Computed values

With hybrid DFT (HSE06), we obtain for Li₂BaSrH₆ (P4/mmm) a formation enthalpy of -0.57 eV/atom.
Calculations on La₈ZrTi₇Sb₈O₄₈ (P312) with hybrid DFT (HSE06) yield a formation enthalpy of -2.71 eV/atom.
With DFT (r2SCAN), we obtain for TbRh₃Sn₂ (P-3m1) a formation enthalpy of -0.71 eV/atom.
Calculations on TiWCu (P4/nmm) with DFT (r2SCAN) yield a formation enthalpy of -0.12 eV/atom.
Calculations on alpha-PdBi₂ with DFT (r2SCAN) yield a formation enthalpy of -0.20 eV/atom.
Calculations on Pb4Hf3TeO13 (R3m) with DFT (r2SCAN) yield a formation enthalpy of -2.36 eV/atom.
With DFT (r2SCAN), we obtain for CaIr2B2 (Fddd) a formation enthalpy of -0.78 eV/atom.
Calculations on NiTe (R-3m) with r2SCAN+rVV10 yield a formation enthalpy of -0.18 eV/atom. Experiment gives NiTe (NiAs type, P63/mmc) a formation enthalpy of -37.6 kJ/mol (298 K).
With DFT (r2SCAN), we obtain for Ca₂Cu₃ (Cmce) a formation enthalpy of -0.10 eV/atom.
Calculations on Sr₂Ru₂O₇ (Fd-3m) with DFT (r2SCAN) yield a formation enthalpy of -1.89 eV/atom.
Calculations on W18O49 (P2/m) with DFT (r2SCAN) yield a formation enthalpy of -2.30 eV/atom. In experiments on W18O49 (P2/m), the formation enthalpy is -13800 kJ/mol (monoclinic).
Calculations on zircon-type CaCrO₄ with DFT (r2SCAN) yield a formation enthalpy of -2.53 eV/atom. As measured, it has a formation enthalpy of -1379.1 kJ/mol (single crystal, 298 K).
Calculations on Sc2Mg2Ni (I4/mmm) with r2SCAN+rVV10 yield a formation enthalpy of -0.22 eV/atom.
Calculations on Sc₃Hf₄N₈ (C2/m) with r2SCAN+rVV10 yield a formation enthalpy of -2.03 eV/atom.
With DFT (r2SCAN), we obtain for Bi4Si3O12 (I-43d) a formation enthalpy of -2.18 eV/atom.
Calculations on HfS₃ (P2₁/m) with HSE06+D3 yield a formation enthalpy of -1.41 eV/atom.